DFT results

* Hf2Zr4AgHg (No. 47): r2SCAN+rVV10 magnetic moment 0.00 μB/atom
* Zr2TeI2 (No. 166): optB86b-vdW magnetic moment 0.00 μB/atom
* Li3Ag2AuGa4Al2O12 (No. 12): r2SCAN magnetic moment 0.00 μB/atom
* Ac2Sn2O7 (No. 227): HSE06 magnetic moment 0.00 μB/atom
* La2MoO6 (No. 142): r2SCAN+U magnetic moment 0.00 μB/atom
* BiW2Se3SBr2Cl (No. 2): r2SCAN magnetic moment 0.00 μB/atom
* HfCoGe (No. 62): r2SCAN magnetic moment 0.31 μB/atom
* Ag15CuGa8B8O32 (No. 82): r2SCANh magnetic moment 0.00 μB/atom